Computed values

With SevenNet-l3i5 (machine-learned potential), we obtain for BeMg₂CdTe₄ (#111) a B0 of 39 GPa. With HSE06, we obtain for ordered Cd₀.₂₅Mg₀.₇₅O (#115) a B0 of 120 GPa. Calculations on RbLiZrF₆ (#149) with LDA yield a B0 of 33 GPa. Calculations on ordered CsMg₀.₅Cd₀.₅As (#115) with PBEsol yield a B0 of 21 GPa. With PBEsol, we obtain for HfRhP (F-43m) a B0 of 180 GPa. Calculations on ordered AlSe₀.₅S₀.₅ (#160) with rev-vdW-DF2 yield a B0 of 32 GPa. With MACE-MPA-0 (machine-learned potential), we obtain for BaSr2Mg (P4/mmm) a B0 of 14 GPa. With SevenNet-0 (machine-learned potential), we obtain for CoRh₂Pt (#119) a B0 of 249 GPa. Calculations on NbVMo₄ (#65) with PBEsol yield a B0 of 250 GPa. Calculations on K3AuSeS (R3c) with PBEsol yield a B0 of 20 GPa. With HSE12s, we obtain for Al2PtPd (P4/mmm) a B0 of 183 GPa. Calculations on Zr₂TaIn (#123) with PET-OMat-S (machine-learned potential) yield a B0 of 105 GPa. Calculations on Ga₆P₃As₂Sb (#156) with GFN1-xTB (tight binding) yield a B0 of 63 GPa. Calculations on V2AuC (R-3m) with PET-OMat-S (machine-learned potential) yield a B0 of 175 GPa. With HSE06, we obtain for Y₂Pt₂In (#71) a B0 of 112 GPa. Calculations on Au2TeSe (Cmc21) with PBEsol yield a B0 of 51 GPa.